First-principles data

Calculations on a (10-10)-oriented CoNi surface [R-3m, No. 166] (3.5 Å film) with optB88-vdW yield a magnetic moment of 1.28 μB per atom.

Calculations on a (010)-oriented KEuAu₂Al₂ surface [Cm, No. 8] (9.7 Å film) with DFT (PBE) yield a magnetic moment of 1.18 μB per atom.

Calculations on a (11-20)-oriented FeCo₃ surface [P-6m2, No. 187] (6.1 Å film) with DFT (PBEsol) yield a magnetic moment of 1.96 μB per atom.

With DFT (PBE), we obtain for a (100)-oriented LiFeAs surface [P4/nmm, No. 129] (3.8 Å film) a magnetic moment of 0.77 μB per atom.

Calculations on a (110)-oriented Fe₃NiB₂ surface [Fmm2, No. 42] (5.4 Å film) with DFT-LDA yield a magnetic moment of 1.05 μB per atom.

With r²SCAN+rVV10, we obtain for a sheet of CoC2N2S2 [C2/m] (1 layer) a magnetic moment of 0.43 μB per atom.

With DFT (PBE), we obtain for a (0001)-oriented film of Re₃Ni (about 9 Å thick, with Co for the outermost Ni) a magnetic moment of 0.07 μB per atom.

With WC, we obtain for NiCu [P4/nmm] a magnetic moment of 0.18 μB per atom.

Calculations on a (111)-oriented La₂MnGa₆ surface [Fm-3m, No. 225] (5.1 Å film) with PW91 yield a magnetic moment of 0.28 μB per atom.

With DFT (PBEsol), we obtain for a (0001)-oriented Mn₃Sn surface [P6₃/mmc, No. 194] (4.2 Å film) a magnetic moment of 2.08 μB per atom.

With DFT (PBEsol), we obtain for the (100) surface of CrNbO4 [I-4m2] (5.8 Å film) a magnetic moment of 0.46 μB per atom.

With DFT (PBEsol), we obtain for a (111) film of Fe3Ge (about 8 Å thick) a magnetic moment of 1.66 μB per atom.